Simulation summary

| Crystal | System | Theory | Remark | ¹⁷O quadrupolar coupling constant C_Q [MHz] |
|---|---|---|---|---|
| amorphous InGaZnO4 | O atom (bonded to 1 In, 2 Ga and 1 Zn; to 1 In, 1 Ga and 1 Zn without the defect; 2.81 Å from the defect) at interstitial H (charge -1; as a hydroxyl; nearest metals Zn at 2.3 Å, Ga at 2.3 Å, Ga at 2.5 Å, Ga at 2.6 Å and Zn at 2.9 Å) | HSE06 on r2SCAN geometries | such values missed their lab check; a learned potential made the glass; it may ionize in a larger cell; metals trap two of the electrons, and in HSE06 such forms are almost never as stable as charge +1 | -2.09 |